Computed values

## Nb2MnAu9 (space group P4/mmm)
OFR2 results
remark: doubtful: the run may have ended in a false, metastable or unconverged electronic or spin state
average DOS within approximately ±0.4 eV of the Fermi level: 1.218 states/eV per atom
degree of spin polarisation around EF: -10.31 %

## WMo2S2Se2Te2 (space group P3m1), -1% (0001) biaxial strain
PBE0 results
calculated electronic band gap: 0.7 eV

## HfGeO4 (space group Cm)
PBEsol results
remark: doubtful: two programs disagree under PBEsol
effective mass of electrons: 0.50 mₑ

## Ti2WPt3 (space group P3m1), under 6 GPa
r2SCAN results
net magnetic moment μ: 0.3 Bohr magnetons per atom

## Ag7Ga3 (space group C2/m)
HSE06 results
calculated electronic band gap: 0.0 eV

## Na2CaBr4 (space group I4/mmm)
LAK results
volume: 35 Å³ per atom

## Cu2Ni2TeO6 (space group C2/m)
r2SCAN results
net magnetic moment μ: 0.4 Bohr magnetons per atom

## AlB2N2P (space group P3m1)
r2SCAN results
harmonic average of the effective mass of holes over crystal directions: 0.369 mₑ

## SbP (space group C2/m), under 2 GPa
rSCAN results
average DOS within approximately ±0.2 eV of the Fermi level: 0.207 states/eV per atom
mean magnitude of the group velocity on the Fermi surface: 10.58 10⁵ m/s

## ordered SrHf0.5Ti0.5O3 (space group P4/mmm)
r2SCAN results
50th-percentile optical transition energy: 7.833 eV

## Rb2InBiCl6 (space group Fm-3m)
WC results
ΔEf: -1.4 eV/atom

## ordered AlP0.4As0.2Sb0.4 (space group Imm2)
MACE-MPA-0+D3(BJ) (machine-learned potential) results
volume: 24 Å³ per atom